First-principles data

Crystal & Space group & Case & Method & E$_{strain}$ [meV/atom] & σ$_{uniaxial}$ (tensile > 0) [GPa] \\
\hline
LaPtAlGe & Cmcm, orthorhombic & +2% strain along [010], no Poisson relaxation & MACE-MPA-0 (machine-learned potential) & 3.823 & 2.769 \\
CuMo$_8$ & I4/mmm, tetragonal & uniaxial [110] strain of +0.5% & PET-OMAD-S (machine-learned potential) & 0.187 & 0.840 \\
Cd$_3$SSe$_2$ & P3m1, trigonal & uniaxial [0001] strain of +3.6% & DFT-PBEsol & 6.677 & 2.371 \\
SiCoGe & Pnma & +2% uniaxial strain along [010] & PET-OMat-S (machine-learned potential) & 2.231 & 2.256 \\